Calculated properties

formula & symmetry & system & method & result \\
\hline
rhombohedral Ca$_{2}$MnRh$_{3}$ & R-3m, rhombohedral & Va$_{\mathrm{Mn}}^{×}$ defect, simulation box of 36 atoms & GGA-PBEsol & density of states within about 0.4 eV of the Fermi level 0.784 states/eV per atom; spin polarisation near the Fermi level 1.48 %; net spin moment of the cell 3.045 μB; largest spin moment on one atom 3.140 μB \\
rhombohedral W$_{4}$Ni$_{9}$ & R-3m, rhombohedral & - & GGA-PBEsol & density of states within about 0.4 eV of the Fermi level 1.160 states/eV per atom \\
tetragonal Y$_{2}$Ni$_{4}$GeSb$_{3}$ & P-4m2, tetragonal & Bi$_{\mathrm{Sb}}$ defect (4-fold site), 1/12 substitution & HSE & density of states within about 0.4 eV of the Fermi level 0.357 states/eV per atom \\
TiNb2Pt & P42/mmc & Sc substituting for Ti, 1 in 8 & GGA-PBEsol & density of states within about 0.4 eV of the Fermi level 0.867 states/eV per atom \\
NaCl-type cadmium telluride & - & - & DFT-LDA & density of states within about 0.4 eV of the Fermi level 0.476 states/eV per atom \\
Cu7BiO12 & Im-3 & neutral O vacancy, 40-atom cell & BEEF-vdW & density of states within about 0.4 eV of the Fermi level 0.506 states/eV per atom \\
Ga5As2Sb3 & Cm & - & DFT-LDA & density of states within about 0.4 eV of the Fermi level 0.053 states/eV per atom \\
orthorhombic Sr$_{2}$Ag$_{5}$Al$_{3}$ & C222, orthorhombic & Cd$_{\mathrm{Ag}}$ defect (site 4 of 4), 1/15 substitution & GGA-PBEsol & density of states within about 0.4 eV of the Fermi level 0.376 states/eV per atom \\
tetragonal Pt$_{5}$AlSi & P4/mmm, tetragonal & Zn$_{\mathrm{Al}}$ defect, 1/4 substitution & r²SCAN & density of states within about 0.4 eV of the Fermi level 0.472 states/eV per atom \\
cubic V$_{2}$WFe & Fm-3m, cubic & Va$_{\mathrm{Fe}}^{×}$ defect, simulation box of 32 atoms & HSE & density of states within about 0.4 eV of the Fermi level 0.314 states/eV per atom \\
LaScFe2O6 & R3 & - & GGA-PBEsol & density of states within about 0.4 eV of the Fermi level 0.473 states/eV per atom; spin polarisation near the Fermi level -87.03 %; largest spin moment on one atom 3.364 μB \\
tetragonal ordered LaAg$_{2}$In$_{0.5}$Ga$_{1.5}$ & P-4m2, tetragonal & Sn$_{\mathrm{In}}$ defect, 1/4 substitution & v2-sregTM & density of states within about 0.4 eV of the Fermi level 0.592 states/eV per atom \\